Q: What does HSE06 give for a Cu–Mg defect pair (Cuᵢ–Mg_{Si}) in α-quartz SiO₂ in No. 154 (remark: the host may rearrange around Mg_Si–Cu_i(-3); Mg_Si–Cu_i(-3) may not be converged; Mg_Si–Cu_i can rearrange into a lower defect)?
A: The (3−/1−) defect level above the top of the valence band is 7.55 eV and the (3−/1−) defect level below the bottom of the conduction band is 0.24 eV.

Q: What does r²SCAN give for a B–Al defect pair (BSi–AlSi) in zircon-type HfSiO₄ (remark: the host may rearrange around Al_Si–B_Si(+1); Al_Si–B_Si can rearrange into a lower defect)?
A: The (0/1+) defect level above the top of the valence band is -0.11 eV.